Y2Se2Te in P-3m1 was studied in PBEsol on HSE06 bands + spin-orbit coupling, where its electron mobility at 300 K (mean over directions) equals 66.97 cm²/(V s), its electron mobility at 300 K (in the basal plane) equals 67.62 cm²/(V s), its electron mobility at 300 K (along c) equals 65.67 cm²/(V s), its hole mobility at 300 K (mean over directions) equals 104.0 cm²/(V s), its hole mobility at 300 K (in the basal plane) equals 96.22 cm²/(V s) and its hole mobility at 300 K (along c) equals 119.7 cm²/(V s).
Ge2Si in I-4m2, No. 119 (applied [001]–[110] shear of +1.5%) was studied in PBEsol on HSE06 bands + spin-orbit coupling (remark: doubtful), where its electron mobility at 300 K (mean over directions) equals 889.6 cm²/(V s).
Within PBEsol on HSE06 bands + spin-orbit coupling, AlTe (aluminium monotelluride) in R-3m, No. 166 is found to have an electron mobility at 300 K (mean over directions) of 98.28 cm²/(V s), an electron mobility at 300 K (in the basal plane) of 80.17 cm²/(V s), an electron mobility at 300 K (along c) of 134.5 cm²/(V s), an electron mobility at 300 K (in the strained plane, on average) of 80.17 cm²/(V s), an electron mobility at 300 K (normal to the strained plane) of 134.5 cm²/(V s) and a hole mobility at 300 K (mean over directions) of 198.9 cm²/(V s).
Al2AsBP2 in P3m1, No. 156 was studied in PBEsol on HSE06 bands + spin-orbit coupling, where its electron mobility at 300 K (mean over directions) equals 473.9 cm²/(V s), its electron mobility at 300 K (in the basal plane) equals 428.1 cm²/(V s), its electron mobility at 300 K (along c) equals 565.5 cm²/(V s), its electron mobility at 300 K (in the strained plane, on average) equals 428.1 cm²/(V s), its electron mobility at 300 K (normal to the strained plane) equals 565.5 cm²/(V s) and its hole mobility at 300 K (mean over directions) equals 279.9 cm²/(V s).
In the lab, Al0.5In0.5P (alloy, F-43m) shows an electron mobility of 400 cm²/(V s) (1e+17 carriers per cm³, 300 K, n-type, Se-doped). InAlP2 (indium aluminum phosphide) in P3m1, No. 156 (under uniaxial strain of -1.5% in the [0001] direction) was studied in PBEsol on HSE06 bands + spin-orbit coupling, where its electron mobility at 300 K (mean over directions) equals 114.2 cm²/(V s), its electron mobility at 300 K (along the stress) equals 81.95 cm²/(V s), its electron mobility at 300 K (across the stress, on average) equals 130.3 cm²/(V s), its hole mobility at 300 K (mean over directions) equals 145.6 cm²/(V s), its hole mobility at 300 K (along the stress) equals 83.06 cm²/(V s) and its hole mobility at 300 K (across the stress, on average) equals 176.9 cm²/(V s).
Within PBEsol on HSE06 bands + spin-orbit coupling, zinc-blende BeS in F-43m (-1% uniaxial strain along [001]) is found to have an electron mobility at 300 K (mean over directions) of 572.9 cm²/(V s), an electron mobility at 300 K (along the stress) of 289.2 cm²/(V s), an electron mobility at 300 K (across the stress, on average) of 714.7 cm²/(V s), a hole mobility at 300 K (mean over directions) of 161.3 cm²/(V s), a hole mobility at 300 K (along the stress) of 160.4 cm²/(V s) and a hole mobility at 300 K (across the stress, on average) of 161.8 cm²/(V s).
Within PBEsol on HSE06 bands + spin-orbit coupling, GaAlB2P4 in Amm2 is found to have an electron mobility at 300 K (mean over directions) of 249.1 cm²/(V s) and a hole mobility at 300 K (mean over directions) of 596.4 cm²/(V s).
Within PBEsol on HSE06 bands + spin-orbit coupling, ScAl3N4 in Amm2 is found to have an electron mobility at 300 K (mean over directions) of 371.0 cm²/(V s).